hexagonal LaSc2Si6 (No. 191) by PET-OMat-S (machine-learned potential) => shear modulus (Hill average) 15.00 GPa, Young's modulus (Hill average) 42.37 GPa, elastic constant C11 114.4 GPa, elastic constant C12 110.4 GPa, elastic constant C13 48.81 GPa, elastic constant C33 104.8 GPa
orthorhombic V2HfC2 (No. 71) by r2SCAN meta-GGA => density of states within about 0.2 eV of the Fermi level 0.334 states/eV per atom
tetragonal Mo2W4NbTa (No. 115) by r2SCAN meta-GGA => phonon-limited resistivity at 300 K 6 μΩ cm
hexagonal Nb4VN5 (No. 187) by WC => density of states within about 0.2 eV of the Fermi level 0.144 states/eV per atom
rhombohedral AlAuS2 (No. 166), +2% biaxial strain in the (0001) plane by r2SCAN0 => theoretical band gap 3.5 eV
tetragonal Al4Co6NbTa (No. 139), -1.5% biaxial strain in the (001) plane by r2SCAN meta-GGA => strain normal to the (001) plane 1.238 %
rhombohedral SnIn2Au2Sb (No. 160) by SCAN => density of states within about 0.2 eV of the Fermi level 0.286 states/eV per atom
tetragonal InNb5 (No. 123), +1.2% biaxial strain in the (001) plane by AM05 => volume 18 Å³/atom